[ωB97X-D3(BJ)] reaction of Ga(CH3)2(OH) with H2O to form Ga(CH3)(OH)2 and CH4 in the gas phase: newly formed Ga–O bond distance in product 1 = 1.79 Å, Mayer bond order of the first product's new gallium–oxygen bond = 1.10, net atomic charge of Ga in the first product by Hirshfeld partitioning = 0.61 e, H-C distance (new bond, second product) = 1.10 Å, Mayer bond order of the second product's new hydrogen–carbon bond = 1.00
[B3LYP-D4/C-PCM] first intermediate on the O–O-bond-retaining H2O2 route for aqueous cleavage of the Ga–O bond of Ga(OH)F(H2O)–OGa(OH)2(H2O) (cluster model of Ga2O3), 3 further explicit waters, etchant at 1 mol/L, a path on which the metal first binds the new group; at this point: with the bond whole and a new group other than water on the metal: gallium–oxygen separation along the bond to the leaving group = 1.978 Å